HSE06 predicts that magnesium incorporated on the silicon sublattice (MgSi) in low quartz (SiO$_{2}$) (ground-state configuration in each charge state) (remark: not checked against measurements) has a lowest principal elastic dipole moment at charge -2 and E$_{F}$ = E$_{v}$ (positive sign: defect expands the lattice) of 0.0 eV, an intermediate principal value of the force dipole tensor (elastic dipole, positive for dilation of the crystal) in the -2 charge state, E$_{F}$ at the valence band top of 1.3 eV and a largest principal value of the elastic dipole tensor in charge state -2 with the Fermi level at the VBM (positive for lattice expansion) of 7.7 eV.

PBEsol on HSE06 geometries predicts that fluorine incorporated on the arsenic sublattice (FAs) in GaAs (charge +1, spin 1/2, about Cs symmetry, nucleus: As with 4 Ga at 2.45 Å, 6.19 Å from the atom with the most spin, mean of 2 alike) (remark: this charge is never the stable one; the isotropic part lacks core polarization; in a test radical the isotropic part was over 25% off the all-electron value) has a ⁷⁵As isotropic hyperfine coupling constant a$_{iso}$ of 40.4 MHz and a ⁷⁵As anisotropic hyperfine constant b (A∥ = a + 2b) of 5.68 MHz.